Simulation summary

With RPBE, we obtain for diffusion of the pair of substitutional S and a vacancy on Al sites along the (112)[1-10] symmetric tilt grain boundary in θ-CuAl2 (remark: not checked against measurements; the defect's lowest form includes an antisite, and might come apart) a defect segregation energy with respect to bulk CuAl₂ (negative = bound) of -0.99 eV. Calculations on diffusion of the interstitial F along the coincidence interface of Al-terminated θ-CuAl2(001) with O-terminated α-quartz SiO2(0001) (3:5 lattice match, 15° rotation, strains of 3.5% and -0.4% in SiO₂) with GGA-PBEsol (remark: the same calculation in r2SCAN missed its lab check; an idealized interface) yield a defect segregation energy with respect to bulk CuAl₂ (negative = bound) of -1.78 eV.